Computed values

- short-circuited W(110)/Hf0.5Zr0.5O2(001)/W(110) capacitor with a polar Pca2_1 film, 8 cation planes thick, ordered alloy, bcc W strained to fit the film, abrupt single-domain model, polarization counted from cubic fluorite, with 1/2 O added and 1/2 H added for each outermost cation at its top interface: TASK on r²SCAN+rVV10 geometries (remark: not checked against measurements; such voltages were far off in lab checks, mostly with the wrong sign) built-in voltage (Φ_Bn,top − Φ_Bn,bottom)/q at D = 0 -0.05 V